Calculated properties

crystal & space group & functional & lowest frequency by r2SCAN with dispersion forces among the optical phonons at the zone's centre and the waves that double the cell [cm⁻¹] \\
\hline
orthorhombic InNaTe & Cmcm & r2SCAN+rVV10 & 18 \\